DFT results

We ran hybrid DFT (HSE06) on GaInNa2Se4 (I-4) and found that its formation energy per atom is -0.97 eV atom⁻¹.